DFT results

potarite (PdHg), (101) slab; PET-MAD; transition-state energy for H2 dissociation (MLIP energies and geometries): 0.24 eV; machine-learned force field (MLFF) energy of side-by-side H2 dissociation products at MLFF-optimized geometries: -0.24 eV